DFT results

Task: estimate the scalar-relativistic ωB97M-V result for the isolated neutral I–Re diatomic system (lowest potential curve found, separated-atom asymptote set to zero) (remark: not checked against measurements; lacks spin-orbit coupling, which matters here).
Answer: interatomic potential at 2 Å 2.209 eV, interatomic potential at 2.2 Å -0.790 eV and interatomic potential at 2.4 Å -1.803 eV

Q: What does PBE0-D3(BJ) give for the gas-phase reaction SiMe3(OEt) → SiHMe3 + MeCHO?
A: The transition-state imaginary wavenumber (magnitude) is 492 1/cm, the C-H distance of the breaking bond at the TS is 1.398 Å, the Si-O distance of the breaking bond at the TS is 2.206 Å and the r‡(Si···H), forming is 1.622 Å.

Q: What does ωB97M-V//r2SCAN+rVV10 give for the reaction O-H* + Ru(tmm)(CO)3 → O-Ru(CO)3(tmm·H)* (Ru(tmm)(CO)3 = tricarbonyl(trimethylenemethane)ruthenium) at a full inhibitor layer of 1,3-dimethylimidazol-2-ylidene (bound by IMe + H* → C5H9N2*; 0.7 per nm²) on methylated a-SiO2 (SiOCH model) with 2.8 Si-CH3 and 1.4 OH per nm² (surface cell area 1.45 nm²) (remark: not checked against measurements; one patch of a glass that a learned potential made; the slab may have a lower form)?
A: The reaction energy from the separated reactants to the adsorbed products is -0.59 eV.

Q: What does PBEsol give for Ni6 on θ-TaN(0001) terminated by a full NH layer in place of the next N (most stable horizontal arrangement) (remark: a lower flat form between the capping groups may have been missed; an idealized termination)?
A: The shortest Ni-Ni bond length in the cluster is 2.20 Å, the d_min(H_surf) is 2.13 Å, the qB(cluster) is -0.25 e, the μ_spin(cluster), Hirshfeld is 5.4 μ_B and the E_adh, frozen free-cluster reference (positive = bound) is 1.05 eV.